Formula	Symmetry	Case	Method	Remark	Result
Al2InIr3	P4/mmm	In-site Ga (Ga_In), 1 in 4	DFT-r2SCAN	-	density of states within about 0.4 eV of the Fermi level 0.229 states/eV per atom
Rh3La2Ge	P63/mmc	Ge-site Al (Al_Ge), 1 in 6	r2SCAN+D3(BJ)-ATM	-	density of states within about 0.4 eV of the Fermi level 0.610 states/eV per atom
inverse trirutile V2WO6	-	W-site In (In_W), 1 in 4	DFT-r2SCAN	-	density of states within about 0.4 eV of the Fermi level 0.318 states/eV per atom; spin polarisation near the Fermi level 98.73 %; net spin moment of the cell 13 μB; largest spin moment on one atom 1.532 μB
AlZr3N	Cmcm	Zr-site Ta (Ta_Zr) (14-fold site), 1 in 18	rev-vdW-DF2	-	density of states within about 0.4 eV of the Fermi level 0.621 states/eV per atom
W3TaS7Se	Pm	S-site P (P_S) (site 5 of 7), 1 in 28	HSE06+D3(BJ)	-	density of states within about 0.4 eV of the Fermi level 0.180 states/eV per atom
NiCaSi2	C2/c	-	DFT (LDA)	-	density of states within about 0.4 eV of the Fermi level 0.417 states/eV per atom
ordered Sn0.25Ge0.75	P-1	Sn-site P (P_Sn) (next to 2 Ge and 2 Sn), 1 in 8	BEEF-vdW	-	density of states within about 0.4 eV of the Fermi level 0.148 states/eV per atom
TaMo3S7Se	P3m1	As substituting for Se, 1 in 4	r2SCAN+D3(BJ)	-	density of states within about 0.4 eV of the Fermi level 0.296 states/eV per atom
NiRh	I41/amd	neutral H interstitial defect (H_i), 36-atom cell	r2SCAN+SOC	-	density of states within about 0.4 eV of the Fermi level 1.513 states/eV per atom
Ag5Pt3	Cmmm	-	DFT-PBEsol	-	density of states within about 0.4 eV of the Fermi level 0.545 states/eV per atom; shear modulus (Hill average) 44.59 GPa; Young's modulus (Hill average) 123.0 GPa; Poisson's ratio (Hill average) 0.379; longitudinal speed of sound in a polycrystal 3.953 km/s; transverse speed of sound in a polycrystal 1.743 km/s
InAu2La3Mg3	P31m	Mg-site Zn (Zn_Mg), 1 in 9	DFT-HSE06	-	density of states within about 0.4 eV of the Fermi level 0.617 states/eV per atom
CuCaF5	P-1	-	DFT-r2SCAN	not the ground state	density of states within about 0.4 eV of the Fermi level 0.094 states/eV per atom; spin polarisation near the Fermi level 15.66 %; largest spin moment on one atom 1.266 μB
NbHf4C5	I4/m	Nb-site Mo (Mo_Nb), 1 in 4	DFT-PBEsol	-	density of states within about 0.4 eV of the Fermi level 0.245 states/eV per atom
Hf4GeC2P	P-6m2	-	SG4	-	density of states within about 0.4 eV of the Fermi level 0.316 states/eV per atom
HfFe2Si2	Pbcm	-	PBEsol+SOC	-	density of states within about 0.4 eV of the Fermi level 0.650 states/eV per atom; largest spin moment on one atom 1.003 μB; largest orbital moment on one atom, in size 0.043 μB
Al6CoSi2	P31m	-	M06-SX	-	density of states within about 0.4 eV of the Fermi level 0.168 states/eV per atom